Computed values

Within revTPSS, a neutral Va_{Zn} center (site 1 of 2) in rhombohedral ordered Mg₀.₄Cd₀.₂Zn₀.₄O (No. 160) (30-atom cell) is found to have a calculated widest gap near the Fermi level of 0.654 eV and a calculated gap between filled and empty levels of 0.000 eV.

Within DFT-LDA, monoclinic ordered Zn₀.₈Cd₀.₂S₀.₈Se₀.₂ (No. 8) (remark: doubtful: it includes the strain energy of another functional's geometry) is found to have a formation energy of -0.8 eV per atom.

orthorhombic ordered Sn₀.₅Ge₀.₅O₂ (010) (No. 65) (13.1 Å film) was studied in DFT (r2SCAN) (remark: doubtful: it includes the strain energy of another functional's geometry), where its surface energy equals 1.3 J/m².

monoclinic HfGeSi₄N₈ (No. 6) was studied in r2SCAN+D3(BJ)-ATM (remark: doubtful), where its mean electron effective mass equals 0.99 electron masses.

tetragonal Hg₂MgS₂Se (100) (No. 119) (4.2 Å film) was studied in DFT (PBEsol), where its calculated band gap equals 1.5 eV.

Within MS2, an Al_{Pb} center in a sheet of PbO (lead(II) oxide) (25% Al) (remark: doubtful) is found to have an electron affinity of 2.1 eV.

Within DFT (PBE), the (11-20) surface of Sn4C3Ge (P3m1) (7.5 Å film) is found to have an electron affinity of 4.2 eV.

monoclinic InGaAlP₃ (010) (No. 8) (7.9 Å film) was studied in HSE06@PBE, where its ionization potential equals 5.9 eV.

rhombohedral B₂NP (11-20) (No. 160) (5.8 Å film) was studied in DFT (PBEsol), where its ionization potential equals 5.4 eV.

Within DFT (PBE), rhombohedral ordered Cd₀.₂Zn₀.₈S₀.₈Te₀.₂ (No. 160) is found to have a lattice constant a of 3.983 Å and a lattice constant c of 50.06 Å.

monoclinic ordered Mg₀.₁₂₅Cd₀.₁₂₅Zn₀.₇₅O (No. 8) was studied in SevenNet-l3i5 (machine-learned potential), where its volume equals 13 Å³ per atom.

S-MgCuAl₂ was studied in DFT (r2SCAN), where its density of states within about 0.2 eV of the Fermi level equals 0.265 states/eV per atom.

Within DFT (r2SCAN), a neutral Va_{Ni} center (site 2 of 2) in orthorhombic CoNi₃Si₈ (No. 65) (24-atom cell) is found to have a density of states within about 0.4 eV of the Fermi level of 0.217 states/eV per atom.

orthorhombic CoNiGeSi (010) (No. 26) (5.9 Å film) was studied in MACE-MPA-0 (machine-learned potential), where its surface energy equals 1.9 J/m².

trigonal ordered In₀.₅Ga₀.₅Sb (11-20) (No. 156) (8.9 Å film) was studied in LAK, where its electron affinity equals 3.7 eV.

Within DFT (PBE), orthorhombic Co₂CSe (No. 31) is found to have a density of states within about 0.2 eV of the Fermi level of 0.684 states/eV per atom.

Ag substituting for V in MnV (Pm-3m) (1 in 16) was studied in DFT-LDA, where its density of states within about 0.4 eV of the Fermi level equals 0.674 states/eV per atom.

Within rev-vdW-DF2, a 2D sheet of black arsenic (5 layers) (remark: doubtful: the k-mesh, or the interpolation on it, may be too coarse) is found to have a cleavage energy of 0.5 J/m².

Within r2SCAN+D3(BJ), a 2D sheet of trigonal MoSSe (No. 164) (3 layers) (remark: doubtful) is found to have an ionization potential of 4.8 eV.

Within r2SCAN+rVV10, a neutral Cr vacancy (6-fold site) in Cr2F5 (C2/c) (28-atom cell) is found to have a net spin moment of the cell of 22 μB and a largest spin moment on one atom of 2.506 μB.

Within DFT (r2SCAN), a neutral Va_{Si} center in tetragonal ordered LiGaSi₀.₅Ge₀.₅ (No. 115) (24-atom cell, from the pure elements) is found to have a formation energy of 1.7 eV.

Within PET-OMat-S (machine-learned potential), tetragonal Ta₂Nb₃CN₄ (No. 139) is found to have a formation energy of -0.9 eV per atom.

Within DFT-LDA, orthorhombic ordered In₀.₅Ga₀.₅P (100) (No. 31) (8.1 Å film) (remark: doubtful: it includes the strain energy of another functional's geometry) is found to have a surface energy of 0.8 J/m².

orthorhombic In₃PAsSb (100) (No. 44) (11.1 Å film) was studied in DFT (r2SCAN), where its electron affinity equals 4.2 eV.

A neutral Va_{Se} center in hexagonal NbSSe (No. 187) (24-atom cell, from the pure elements) was studied in MACE-MPA-0 (machine-learned potential) (remark: doubtful: it includes the strain energy of another functional's geometry), where its formation energy equals 2.7 eV.

A Pb_{Sn} center (site 6 of 6) in monoclinic AuCu₂Sn₃ (No. 8) (5.56% Pb) was studied in DFT (PBE), where its lattice constant a equals 12.87 Å, its lattice constant b equals 4.302 Å, its lattice constant c equals 9.103 Å, its mean distance from the doped site to its 6 nearest neighbours equals 2.866 Å and its change in volume per atom equals 0.485 %.

A B_{Si} center (site 2 of 3) in monoclinic ordered Ge₀.₄Si₀.₆ (No. 12) (16.7% B) was studied in AM05, where its calculated gap between filled and empty levels equals 0.000 eV.

monoclinic In₂Al₂BAs₅ (010) (No. 8) (7.9 Å film) was studied in DFT (PBEsol), where its calculated smallest direct gap equals 0.841 eV.

Measurements on the (110) surface of GaP (F-43m) find a surface energy of 1.5 J/m² (single crystal, (110) face, indentation bend fracture). zinc-blende gallium phosphide (110) (5.8 Å film) was studied in DFT (PBE), where its surface energy equals 0.8 J/m².

A (110) film of AlAs (about 14 Å thick) was studied in DFT (r2SCAN), where its electron affinity equals 4.4 eV.

Within DFT (PBEsol), monoclinic TiWGe₂Si₂ (100) (No. 5) (6.2 Å film) is found to have a work function of 4.4 eV.

The (010) surface of Cs2AuCuO2 (C2/m) (8.7 Å film) was studied in PBEsol+U, where its electron affinity equals 1.2 eV.